DFT results

Sn2HfGeO8 [Cmmm, orthorhombic] by WC → electron effective mass 0.26 electron masses
Sc2Cu2S3Te [C2, monoclinic] by r2SCAN+SOC → electron effective mass 0.58 electron masses
SiZr2TiO8 [Cmm2, orthorhombic] by DFT-r2SCAN (remark: doubtful) → electron effective mass 3.03 electron masses
ordered In0.2Al0.8N [R-3m, rhombohedral] by mTASK → electron effective mass 0.45 electron masses
ZnCd2MgTe4 [R3m, rhombohedral] by DFT-HSE06 → electron effective mass 0.12 electron masses
Zn3PbSSe3 [Cm, monoclinic] by TASK → electron effective mass 0.29 electron masses
K3Rb3Te2F2 [Fmmm, orthorhombic] by DFT-PBEsol → electron effective mass 0.26 electron masses
ScSrPO [Pmc2_1, orthorhombic] by DFT-r2SCAN → electron effective mass 1.00 electron masses